{"compound": "fluorite-type LaH2", "space_group": "Fm-3m", "system": "+3% biaxial strain in the (001) plane", "method": "LDA", "remark": "without LO-TO splitting", "highest Γ-point phonon frequency [cm^-1]": 960}
{"compound": "rhombohedral NaTaAs2", "space_group": "R-3m, rhombohedral", "method": "SevenNet-l3i5 (machine-learned potential)", "remark": "without LO-TO splitting", "highest Γ-point phonon frequency [cm^-1]": 213}
{"compound": "NiAs-type scandium monotelluride", "method": "MACE-MPA-0 (machine-learned potential)", "remark": "without LO-TO splitting", "highest Γ-point phonon frequency [cm^-1]": 181}
{"compound": "tetragonal AlPSe4", "space_group": "I-4, tetragonal", "method": "PBEsol", "remark": "without LO-TO splitting", "highest Γ-point phonon frequency [cm^-1]": 423}